Calculated properties

At the r2SCAN+rVV10 level, one H2 molecule in OSG network (SiCOH) of composition Si22C22O33H66 with as many CH3 groups as silicon atoms (bottleneck of one cell, centre to nearest atom in the undisturbed glass: 1.74 Å, closest contact: H–H 2.20 Å, transition state) (remark: the glass is a bond-switching model) shows a net Bader charge on the molecule of 0.00 e, a bond distance within the molecule of 0.743 angstrom, a maximum host-atom displacement of 1.01 angstrom and a glass strain energy of 0.06 eV. At the scalar-relativistic CCSD(T) level, the isolated neutral Al–Fe diatomic system (energies in the center-of-mass system, classical scattering by the repulsive branch of the lowest state identified) (remark: not checked against measurements; less sure, as one determinant describes the pair poorly) shows a transport cross section at 100 eV of 2.88 Å², a transport cross section at 300 eV of 1.71 Å², a transport cross section at 1000 eV of 0.799 Å² and a transport cross section at 3000 eV of 0.364 Å².